First-principles data

Crystal, Symmetry, System, Method, Remark, Result
GaAlS₂Se, #8, "neutral vacancy on the S sublattice (2-fold site), periodic cell with 30 atoms", PBE0, -, calculated largest energy gap near the Fermi level 3.417 eV; calculated energy gap between occupied and unoccupied states 3.417 eV
fcc Ag, -, "substitutional Zr impurity, sublattice concentration 1/27", r²SCAN+rVV10, doubtful, electronic DOS in a window of about ±0.4 eV centered on the Fermi energy 0.378 states/eV per atom
antiperovskite Sr₃SnO, #221, "Lu substituting for Sr, x_Lu = 4.17%", r²SCAN+SOC, -, calculated energy gap between occupied and unoccupied states 0.000 eV
NaAgZnSnS₄, #82, -, DFT-PBEsol, doubtful, ε_s 9